## low quartz (SiO2), pair made of a N substitutional on O and a Ga substitutional on Si, charge 0, C1 symmetry, atom: the defect's N, with 1 Si and 1 Ga as neighbours
DFT-r2SCAN results
ωE (stiffest axis, all other atoms clamped): 753 cm^-1
middle principal Einstein frequency of the atom with the rest of the lattice held fixed: 325 cm^-1
Einstein wavenumber along the softest principal axis (all other atoms fixed): 265 cm^-1